{"compound": "ordered Mg₁.₅Zn₀.₅In", "space_group": "P6̄2m", "method": "DFT-PBE", "elastic stiffness constant C33 [GPa]": 68.21, "elastic stiffness constant C44 [GPa]": 7.20, "Poisson's ratio (Voigt–Reuss–Hill average)": 0.375, "longitudinal wave speed cL in a polycrystal [km s⁻¹]": 3.485, "polycrystalline shear wave velocity [km s⁻¹]": 1.558, "ΘD (elastic) [K]": 185.4}
{"compound": "LaYGeI₂", "space_group": "R3m", "method": "DFT (LDA)", "elastic stiffness constant C33 [GPa]": 34.54, "elastic stiffness constant C44 [GPa]": 10.97, "Poisson's ratio (Voigt–Reuss–Hill average)": 0.254}
{"compound": "HfZr2N3", "space_group": "I4/mmm", "method": "DFT-PBEsol", "elastic stiffness constant C33 [GPa]": 607.2, "elastic stiffness constant C44 [GPa]": 124.0, "Poisson's ratio (Voigt–Reuss–Hill average)": 0.251, "longitudinal wave speed cL in a polycrystal [km s⁻¹]": 7.192, "polycrystalline shear wave velocity [km s⁻¹]": 4.148, "ΘD (elastic) [K]": 604.9}
{"compound": "Ge₇Si₅", "space_group": "P3m1", "method": "GFN1-xTB (tight binding)", "elastic stiffness constant C33 [GPa]": 144.7, "elastic stiffness constant C44 [GPa]": 28.87, "Poisson's ratio (Voigt–Reuss–Hill average)": 0.291, "empirically estimated Vickers hardness [GPa]": 5.472}
{"compound": "ZrSnGeSi₃N₈", "space_group": "R3m", "method": "DFT-PBEsol", "elastic stiffness constant C33 [GPa]": 393.9, "elastic stiffness constant C44 [GPa]": 120.3, "highest zone-center phonon frequency of the computed cell [cm^-1]": 876.0, "enthalpy of mixing ΔH_mix from the R3m end members Sn₂GeSi₃N₈ and Zr₂GeSi₃N₈ [meV atom⁻¹]": 11.76, "Poisson's ratio (Voigt–Reuss–Hill average)": 0.260, "longitudinal wave speed cL in a polycrystal [km s⁻¹]": 8.387}
{"compound": "Co₂PtPdSi₂", "space_group": "P4̄m2", "method": "DFT-PBE", "elastic stiffness constant C33 [GPa]": 327.1, "elastic stiffness constant C44 [GPa]": 52.46, "Poisson's ratio (Voigt–Reuss–Hill average)": 0.333}
{"compound": "LaNbGe₃", "space_group": "P6₃/mmc", "method": "DFT-PBEsol", "elastic stiffness constant C33 [GPa]": 186.7, "elastic stiffness constant C44 [GPa]": 68.21, "highest zone-center phonon frequency of the computed cell [cm^-1]": 275.7, "Poisson's ratio (Voigt–Reuss–Hill average)": 0.238, "longitudinal wave speed cL in a polycrystal [km s⁻¹]": 5.190, "polycrystalline shear wave velocity [km s⁻¹]": 3.043}
{"compound": "HfZrTiGeO₈", "space_group": "I4̄", "method": "DFT-r2SCAN", "elastic stiffness constant C33 [GPa]": 331.6, "elastic stiffness constant C44 [GPa]": 42.61, "highest zone-center phonon frequency of the computed cell [cm^-1]": 792.8, "enthalpy of mixing ΔH_mix from the I4̄ end members HfZrGe₂O₈ and HfZrTi₂O₈ [meV atom⁻¹]": -8.337, "Poisson's ratio (Voigt–Reuss–Hill average)": 0.385, "longitudinal wave speed cL in a polycrystal [km s⁻¹]": 6.652}
{"compound": "InGaS₃", "space_group": "R3c", "method": "DFT (LDA)", "elastic stiffness constant C33 [GPa]": 135.2, "elastic stiffness constant C44 [GPa]": 20.27, "Poisson's ratio (Voigt–Reuss–Hill average)": 0.361, "longitudinal wave speed cL in a polycrystal [km s⁻¹]": 5.206, "polycrystalline shear wave velocity [km s⁻¹]": 2.426, "ΘD (elastic) [K]": 302.8}
{"compound": "LaSi₂NbO₈", "space_group": "I4̄m2", "method": "DFT-PBEsol", "elastic stiffness constant C33 [GPa]": 434.1, "elastic stiffness constant C44 [GPa]": 53.20, "Poisson's ratio (Voigt–Reuss–Hill average)": 0.337, "longitudinal wave speed cL in a polycrystal [km s⁻¹]": 7.471, "polycrystalline shear wave velocity [km s⁻¹]": 3.702, "ΘD (elastic) [K]": 543.3}
{"compound": "InAu₂Bi", "space_group": "P6̄m2", "method": "optB88-vdW", "elastic stiffness constant C33 [GPa]": 113.4, "elastic stiffness constant C44 [GPa]": 20.30, "Poisson's ratio (Voigt–Reuss–Hill average)": 0.400}
{"compound": "HfTa2C3", "space_group": "P-3m1", "method": "DFT-PBEsol", "elastic stiffness constant C33 [GPa]": 565.0, "elastic stiffness constant C44 [GPa]": 258.6}
{"compound": "Nb₂Cr₂CN", "space_group": "P4mm", "method": "DFT-PBEsol", "elastic stiffness constant C33 [GPa]": 523.4, "elastic stiffness constant C44 [GPa]": 126.3, "Poisson's ratio (Voigt–Reuss–Hill average)": 0.261, "longitudinal wave speed cL in a polycrystal [km s⁻¹]": 8.169, "polycrystalline shear wave velocity [km s⁻¹]": 4.649, "ΘD (elastic) [K]": 689.6}
{"compound": "ordered In₀.₅Ga₀.₅Se", "space_group": "R3m", "method": "DFT (LDA)", "elastic stiffness constant C33 [GPa]": 33.33, "elastic stiffness constant C44 [GPa]": 10.64}
{"compound": "ScTaC₂", "space_group": "R3̄m", "method": "DFT-PBEsol", "elastic stiffness constant C33 [GPa]": 454.4, "elastic stiffness constant C44 [GPa]": 189.7}
{"compound": "Mg₂VBr₆", "space_group": "P3̄1m", "method": "DFT-PBEsol", "elastic stiffness constant C33 [GPa]": 68.41, "elastic stiffness constant C44 [GPa]": 26.99, "highest spin magnetic moment among all atomic sites [Bohr magnetons]": 2.585, "Poisson's ratio (Voigt–Reuss–Hill average)": 0.283}
{"compound": "ordered Hf₀.₅Zr₀.₅N", "space_group": "P6̄m2", "method": "DFT-PBEsol", "elastic stiffness constant C33 [GPa]": 561.7, "elastic stiffness constant C44 [GPa]": 128.0, "Poisson's ratio (Voigt–Reuss–Hill average)": 0.249, "longitudinal wave speed cL in a polycrystal [km s⁻¹]": 6.802, "polycrystalline shear wave velocity [km s⁻¹]": 3.930, "ΘD (elastic) [K]": 574.1}
{"compound": "Ti₁₂In₂GaSn", "space_group": "P6̄m2", "method": "DFT-PBEsol", "elastic stiffness constant C33 [GPa]": 236.4, "elastic stiffness constant C44 [GPa]": 41.65, "highest zone-center phonon frequency of the computed cell [cm^-1]": 276.2}
{"compound": "Cd2HgS2Se", "space_group": "P3m1", "method": "DFT-PBE", "elastic stiffness constant C33 [GPa]": 81.93, "elastic stiffness constant C44 [GPa]": 13.81}
{"compound": "TaW3S8", "space_group": "P-6m2", "method": "GFN1-xTB (tight binding)", "elastic stiffness constant C33 [GPa]": 85.85, "elastic stiffness constant C44 [GPa]": 7.43}
{"compound": "RuPd₂NiGe₂", "space_group": "P4̄m2", "method": "DFT-PBEsol", "elastic stiffness constant C33 [GPa]": 302.5, "elastic stiffness constant C44 [GPa]": 36.93}
{"compound": "ScAlO₃", "space_group": "R3c", "experimental value": "ScAlO3 (Pnma): transverse speed of sound 4.86 km/s (polycrystal, bulk density 4.15 g/cm3); ScAlO3 (perovskite, Pnma): longitudinal speed of sound 10.08 km/s (isotropic aggregate)", "method": "DFT-PBE", "elastic stiffness constant C33 [GPa]": 245.3, "elastic stiffness constant C44 [GPa]": 96.07, "highest zone-center phonon frequency of the computed cell [cm^-1]": 679.6, "Poisson's ratio (Voigt–Reuss–Hill average)": 0.267, "longitudinal wave speed cL in a polycrystal [km s⁻¹]": 8.830, "polycrystalline shear wave velocity [km s⁻¹]": 4.982}
{"compound": "NbSiC₂", "space_group": "P6₃mc", "method": "DFT (LDA)", "elastic stiffness constant C33 [GPa]": 410.7, "elastic stiffness constant C44 [GPa]": 42.65}
{"compound": "MgCdZnO3", "space_group": "P3m1", "method": "DFT-PBE", "elastic stiffness constant C33 [GPa]": 206.3, "elastic stiffness constant C44 [GPa]": 26.28}